DFT results

SiGe (P63/mmc); RPA@r2SCAN; ΔE_f: 0.5 eV atom⁻¹
ZrHfSi (P63/mmc); BEEF-vdW; ΔE_f: -0.5 eV atom⁻¹
SrBaNF (R3m); PBEsol; ΔE_f: -1.9 eV atom⁻¹
Ni4AuSn3 (P4/mmm); PBEsol; ΔE_f: -0.1 eV atom⁻¹